DFT results

compound & space group & system & theory & remark & result \\
\hline
S3 Sn2 Te1 & Pm & - & optB88-vdW & - & formation enthalpy -0.35 eV/atom \\
Bi2 Ga1 In1 S2 & Cm & sheared by +1.12% between the [001] and [010] axes & SevenNet-0+D3(BJ) (machine-learned potential) & without LO-TO splitting & highest optical phonon frequency at Γ 278 1/cm \\
Fe2 Ge1 Si1 Y1 & I4mm & - & PET-OMat-S (machine-learned potential) & - & min. optical phonon freq. at Γ (imag. as negative) 141.1 1/cm \\
C1 Li1 Ni1 Rh2 & P4/mmm & - & HSE06 & - & cell volume per atom 11.7 Å3/atom \\
Al1 Cu1 Ni1 Ti1 & F$\bar{4}$3m & +0.5% (001) biaxial strain & PBEsol & - & cell volume per atom 12.8 Å3/atom \\
Co4 Ir1 Mn1 & F$\bar{4}$3m & - & r2SCAN & - & formation enthalpy -0.08 eV/atom \\
La5AgS8 & I-4 & - & r2SCAN & - & cell volume per atom 23.8 Å3/atom \\
Ir4 Ni1 Si2 & R$\bar{3}$m & +1.5% (0001) biaxial strain & vdW-DF2 & - & density of states within about 0.2 eV of the Fermi energy 0.605 states/eV per atom \\
NbRh5 & Cmmm & - & r2SCAN & - & formation enthalpy -0.38 eV/atom \\
Cd3 Mg2 S1 Se4 & R3m & +0.75% (0001) biaxial strain & r2SCAN & - & static dielectric constant 8.5 \\
Sc2ZnIn & Fm-3m & - & SevenNet-0 (machine-learned potential) & - & cell volume per atom 20.9 Å3/atom \\
F6 Rb1 Ta1 & Fm$\bar{3}$m & uniaxial [001] strain of +1% & r2SCAN+D3(BJ)-ATM & - & mean high-frequency relative permittivity 1.658; direction-averaged n(0) 1.288; optical birefringence (extraordinary minus ordinary) -0.001 \\
Cd2 Mg1 Te3 & Cmc2$_1$ & - & HSE06 & - & computed band gap E$_g$ 2.13 eV \\
TiAl2 & P63/mmc & - & vdW-DF-cx & - & computed band gap E$_g$ 0.00 eV \\
Au4 Fr4 S1 Se3 & Imm2 & - & r2SCAN & - & mean high-frequency relative permittivity 4.280; direction-averaged n(0) 2.069 \\
CuNiGe3O8 & Cm & -1.5% biaxial strain in the (100) plane & HSE06 & without LO-TO splitting & highest optical phonon frequency at Γ 777 1/cm \\
In2 Ti1 Zr1 & P4mm & - & r2SCAN & - & computed band gap E$_g$ 0.00 eV \\
HfZrSe3Te & P3m1 & - & r2SCAN+D3(BJ) & without LO-TO splitting & highest optical phonon frequency at Γ 253 1/cm \\
Cs3NbSe3Te & R3m & - & PBEsol & - & Θ$_D$ (elastic) 110.1 K \\
Se2 Te1 & C2 & uniaxial [010] strain of +0.8% & HSE06+D3 & doubtful: the k-points may have missed a band edge, or a crossing of bands & computed band gap E$_g$ 1.63 eV \\
Al2 Ni1 Sc1 & P4/mmm & - & vdW-DF-C09 & - & density of states within about 0.4 eV of the Fermi energy 0.677 states/eV per atom \\
Be1 Cd1 P4 Pb2 & I$\bar{4}$ & - & PBEsol & - & min. optical phonon freq. at Γ (imag. as negative) 57.12 1/cm \\
Ca2AgAlTe4 & I-42m & - & r2SCAN+rVV10 & - & formation enthalpy -0.94 eV/atom \\
Li2 Nb2 S1 Se3 & P3m1 & - & MACE-MPA-0 (machine-learned potential) & - & isotropic shear modulus μ (Hill approximation) 46.17 GPa; Hill Young's modulus E$_H$ 113.1 GPa; elastic stiffness constant C$_{11}$ 166.1 GPa; elastic stiffness constant C$_{12}$ 51.36 GPa; elastic stiffness constant C$_{13}$ 29.33 GPa; elastic stiffness constant C$_{33}$ 95.18 GPa \\